Computed values

Task: estimate the LAK on r2SCAN geometries result for an O atom (bonded to 2 In and 2 Zn; 3.93 Å from the defect) at an O vacancy (charge +2; the missing O was bonded to 2 Ga and 1 Zn; nearest metals Zn at 1.6 Å, Ga at 2.3 Å, Ga at 2.3 Å, Ga at 2.6 Å and Ga at 3.2 Å) in non-crystalline InGaZnO4 (remark: such values missed their lab check; a learned potential made the glass).
Answer: oxygen-17 quadrupolar coupling C_Q 3.20 MHz